- LaGa2 in P6/mmm: DFT-r2SCAN ρ_calc 6.45 g/cm³, decomposition energy ΔE_d (compound minus competing phases) -74 meV per atom, cohesive energy of the solid 4.02 eV per atom, density of states at the Fermi level 0.45 per eV per atom
- Cu4AgSn in F-43m, no. 216: DFT-r2SCAN ρ_calc 9.38 g/cm³, decomposition energy ΔE_d (compound minus competing phases) 51 meV per atom, cohesive energy of the solid 3.57 eV per atom, density of states at the Fermi level 0.39 per eV per atom
- Mg8GeSb in Pmmm, no. 47: vdW-DF-cx ρ_calc 2.70 g/cm³, decomposition energy ΔE_d (compound minus competing phases) 88 meV per atom, density of states at the Fermi level 0.33 per eV per atom
- LiErHg2 in Fm-3m: DFT-r2SCAN ρ_calc 11.23 g/cm³, decomposition energy ΔE_d (compound minus competing phases) -18 meV per atom, density of states at the Fermi level 0.53 per eV per atom